DFT results

r2SCAN+rVV10 predicts that a neutral vacant O site in Na3Fe3Te2O12 [Ia-3d] (O-rich) has an energy of formation of 3.39 eV.
r2SCAN predicts that a neutral vacant S site in K5Li3BaMgNi2As4S4 [P-1] (S-rich) has an energy of formation of 4.57 eV.